DFT results

formula & space group & system & theory & remark & calculated bandgap [eV] & experimental value \\
\hline
(110) ScPdZnAl surface & No. 216 & 11.3 Å thick film & LDA & - & 0.00 & - \\
GaScO3 & P3m1 & sheet, 4 layers & PBE+D3(BJ) & - & 0.00 & - \\
magnesium telluride (MgTe) & - & slab model of the (10$\bar{1}$0) surface, about 12 Å thick, with sulfur in place of the outermost tellurium & HSE06@PBE & - & 3.10 & - \\
ordered Al$_{0.25}$In$_{0.75}$Sb & No. 215 & - & r²SCAN & - & 0.51 & - \\
(001) MoCr$_2$Si$_6$ surface & No. 21 & 6.4 Å thick film & LDA & doubtful & 0.00 & - \\
(100) LiLaTiO$_4$ surface & No. 129 & 3.8 Å thick film & HSE06+D3(BJ)-ATM & - & 4.96 & - \\
Cd$_2$TiSnO$_6$ & No. 146 & - & HSE06 & - & 3.76 & - \\
silicon dioxide (SiO$_2$) & No. 180 & - & PBEsol & - & 5.49 & SiO2 (quartz, P3121): band gap 9.0 eV (approximate) \\